tetragonal AlZn$_2$LiS$_4$ [I$\bar{4}$]
functional: r2SCANh
volume: 19.5 Å³ per atom